* 3C-SiC [F-43m], Mo on Si's site, charge +2, no free-carrier scattering, 1e20 defects/cm³: r²SCAN + T-matrix and Boltzmann transport (remark: this method missed its lab check on dopants that give free carriers; may not be converged in the phonon mesh) LTC at 300 K with the defect modelled solely by its mass difference ΔM 231 W m⁻¹ K⁻¹